DFT results

formula & symmetry & system & theory & remark & result & lab value \\
\hline
4H-SiC & P63mc & Al on Si's site next to interstitial F & r2SCAN & - & association energy (Al_Si¹⁻ + F_i¹⁺ ⇌ (Al_Si-F_i)⁰, energy released on pairing) 1.26 eV; association energy (Al_Si¹⁻ + F_i¹⁻ ⇌ (Al_Si-F_i)²⁻, energy released on pairing) -0.12 eV & - \\
TbNiGe3 (131) surface & Cmmm, No. 65 & terminated by NiGe3 over 2 Tb & r2SCAN & - & surface relaxation Δz of the outer Ni atoms (relative to the slab center, outward positive) -0.37 angstrom & - \\
SrBi2O4 & C2/m, No. 12 & Ni dopant on a Bi site, lattice site 4i, frac. coords [0.42, 0, 0.73] & r²SCAN+rVV10 with HSE06 band edges & further charges may be stable & emission bandwidth at 300 K for hole capture by a center of charge -1 0.59 eV & - \\
Ag3Sn2Ge3P6 (100) surface & I-43m, No. 217 & terminated by half a plane of Ge over 2 Sn & r2SCAN & - & surface relaxation Δz of the outer Ge atoms (relative to the slab center, outward positive) -0.02 angstrom & - \\
RuPSe (001) surface & P2_1/c, No. 14 & terminated by P over Se, from the bulk band edges & r2SCAN & - & valence band maximum below the vacuum level 5.3 eV & - \\
NbCoRuZn (100) surface & F-43m, No. 216 & terminated by half a plane of CoRu over NbZn & r2SCAN & - & Co magnetic moment (topmost sites, within atomic spheres) 1.76 μ_B & - \\
VIrSi (100) surface & Pnma, No. 62 & terminated by V over Ir & r2SCAN & - & surface relaxation Δz of the outer V atoms (relative to the slab center, outward positive) -0.23 angstrom & - \\
olivine-type Ca2SnS4 (121) surface & - & terminated by S over 2 S, from the bulk band edges & HSE06 & - & CBM depth below vacuum 3.5 eV & - \\
MgIr3Ga2 (100) surface & P4/mmm, No. 123 & terminated by half a plane of MgGa2 over 3 Ir & r2SCAN & - & surface energy 2.2 J m⁻² & - \\
monoclinic ZrO2 & P21/c & Sr on Zr's site next to interstitial F & HSE06 & Sr_Zr–F_i(0) can rearrange into a lower defect; the host may rearrange around Sr_Zr–F_i(0); Sr_Zr–F_i can rearrange into a lower defect; the host may rearrange around Sr_Zr(+2); F_i(+1) can rearrange into a lower defect; F_i can rearrange into a lower defect & association energy (Fermi level at the host's own trapped hole's level, energy released on pairing) 0.97 eV & - \\
Sc2NiCuGa4 & Amm2 & (102) surface, ending in half a plane of Sc over Ga & r2SCAN & - & workfunction 4.2 eV & - \\
rock-salt CaO & Fm-3m & (110) surface, ending in half a plane of CaO over CaO, from the bulk band edges & HSE06 & - & CBM depth below vacuum -0.3 eV & CaO (Fm-3m): electron affinity 0.8 eV (approximate) \\
SrSbF5 (011) surface & Pbcm, No. 57 & terminated by F over 2 F, from the bulk band edges & r2SCAN & - & valence band maximum below the vacuum level 7.2 eV & - \\
α-SnSe & Pnma & Tm on Sn's site, in the growth that favours it most & r²SCAN+rVV10 with HSE06 band edges & - & formation energy with the Fermi level at midgap 1.08 eV & - \\
Mg5SeS4 & I4/mmm, No. 139 & S vacancy, Wyckoff position 4e at (0, 0, 0.1) & HSE06 & further charges may be stable & transition level ε(2+/1+) measured from the VBM 2.20 eV; transition level ε(2+/1+) measured down from the CBM 1.32 eV; transition level ε(1+/0) measured from the VBM 2.51 eV; transition level ε(1+/0) measured down from the CBM 1.00 eV & - \\
CdZn2Te3 & Cc, No. 9 & N dopant on a Te site, on the 4a site, fractional coordinates 0.11, 0.42, 0.37 & r²SCAN+rVV10 with HSE06 band edges & - & transition level ε(0/1-) measured from the VBM 0.06 eV; transition level ε(0/1-) measured down from the CBM 1.96 eV & - \\
Ta5N6 (10-10) surface & P6_3/mcm, No. 193 & terminated by TaN2 over Ta2N2 & r2SCAN & - & workfunction 4.0 eV & - \\
InNbO4 & C2/m, No. 12 & Ni dopant on a Nb site & HSE06 & - & transition level ε(1-/2-) measured from the VBM 1.90 eV; transition level ε(1-/2-) measured down from the CBM 3.15 eV; transition level ε(2-/3-) measured from the VBM 3.20 eV; transition level ε(2-/3-) measured down from the CBM 1.85 eV & - \\
Sc5Sn3Si (0001) surface & P6_3/mcm, No. 193 & terminated by Sc3Sn3 over Sc2Si and, on the other side, terminated by Sc2Si over Sc3Sn3 & r2SCAN & - & mean surface energy γ 1.30 J m⁻²; average tensile surface stress (τ11 + τ22)/2 0.4 N/m & - \\
BaInGa & C2/m & (001) surface, ending in Ba over In & r2SCAN & - & surface relaxation Δz of the outer Ba atoms (relative to the slab center, outward positive) 0.11 angstrom & - \\
L12 VRh3 (111) surface & - & terminated by VRh3 over VRh3 & r2SCAN & - & surface energy 2.5 J m⁻² & - \\
c-In2O3 & - & Ge dopant on an In site complexed with a Mg dopant on an In site & HSE06 & - & association energy (Ge_In¹⁺ + Mg_In⁰ ⇌ (Ge_In-Mg_In)¹⁺, energy released on pairing) 0.19 eV; association energy (Ge_In¹⁺ + Mg_In¹⁻ ⇌ (Ge_In-Mg_In)⁰, energy released on pairing) 0.40 eV & - \\
cubic Laves phase LaAl2 & Fd-3m, No. 227 & isolated Si solute atom & r2SCAN & it replaces Al; with a chemical potential of -0.69 eV for the replaced atom & impurity solution energy relative to its pure element -0.59 eV & - \\
Y2(CN2)3 & C2/m, No. 12 & Zr dopant on an Y site & r²SCAN with HSE06 band edges & further charges may be stable & number of unpaired electrons in the +1 charge state 0.00; number of unpaired electrons in the 0 charge state 1 & - \\
LaAuOSe (111) surface & Cmme, No. 67 & terminated by half a plane of Au over Se & r2SCAN & - & surface energy 0.7 J m⁻² & - \\
ScPtGe & Pnma & (100) surface, ending in half a plane of Sc over PtGe & r2SCAN & - & workfunction 2.9 eV & - \\
Sr3AlAs3 (100) surface & Cmce, No. 64 & terminated by 2 Sr over 2 As, from the bulk band edges & HSE06 & - & CBM depth below vacuum 2.2 eV & - \\
Bi3Se4 (0001) surface & R-3m, No. 166 & terminated by Se over Bi & r²SCAN+rVV10 & - & workfunction 4.7 eV & - \\
In2AsP & I-42d & (101) surface, ending in half a plane of As over In, from the bulk band edges & r²SCAN+rVV10 & - & valence band maximum below the vacuum level 4.8 eV & - \\
VSiO(PO4)2 & P4/ncc & (100) surface, ending in half a plane of O over P, half a plane of O, O, O, VSiO, O, O, 2 O, P, P, 2 O and O & r²SCAN+U & - & surface energy 0.8 J m⁻² & - \\
CsAgO & I4/mmm, No. 139 & native Ag interstitial & r²SCAN+rVV10 with HSE06 band edges & - & number of unpaired electrons in the +1 charge state 0.00; number of unpaired electrons in the 0 charge state 1; number of unpaired electrons in the -1 charge state 0.00 & - \\
PtP2O6 & Pmna, No. 53 & O vacancy, lattice site 8i, frac. coords [0.11, 0.26, 0.83] & r²SCAN with HSE06 band edges & further charges may be stable & number of unpaired electrons in the 0 charge state 0.00; number of unpaired electrons in the -1 charge state 1; number of unpaired electrons in the -2 charge state 0.00 & - \\